DFT results

Si$_3$N$_4$(0001) (β phase, NH$_2$: 6.0 nm⁻², NH: 6.0 nm⁻²), surface N atom (bonded to 2 H and Si, and to Zr of the adsorbate; donating an H bond to N; 0.1 Å above the adsorbate-free surface's top heavy atom; one of 3 alike) beside the adsorbed product of the step N-ZrCl3* + NH3 → N-ZrCl2(NH2)* + HCl (earlier: ZrCl4 binds at N-H and loses Cl as HCl), surface concentration Γ = 0.67 nm⁻²
functional: HSE06 ΔSCF on r2SCAN+rVV10 geometries
remark: its lab check passed, but had no case like this; the product may have lower forms
binding energy E$_b$ of the nitrogen 1s level with respect to the vacuum level of the surface without adsorbates (calibrated to one measured line): 402.21 eV
N 1s chemical shift referenced to the substrate's own N 1s line: 1.78 eV